rhombohedral RhAlO$_{2}$ in R$\bar{3}$m, No. 166 / r²SCAN / distance between the nearest aluminum and oxygen atoms: 1.88 Å / distance between the nearest rhodium and oxygen atoms: 2.04 Å
orthorhombic Ni$_{2}$CaO$_{4}$ in Pnma, No. 62 / r²SCAN+U / distance between the nearest nickel and oxygen atoms: 1.93 Å / distance between the nearest calcium and oxygen atoms: 2.34 Å